Simulation summary

Crystal	Space group	Case	Functional	E_vac − E_VBM [eV]
sodium hydrogen difluoride (NaHF2)	No. 58	(001)-oriented surface, t_film = 10.3 Å	SCAN+rVV10	8.60